formula, case, functional, remark, activation energy for permeation per atom relative to Cl₂ gas [eV]
additional Cl atom in a-Ru₇₀Ta₃₀, "no ZPVE, mean of per-cell values", DFT (r2SCAN), not checked against measurements; an unconverged hop may be higher; for H in metallic glasses such barriers are mostly above the measured ones; a learned potential made the glass, 2.92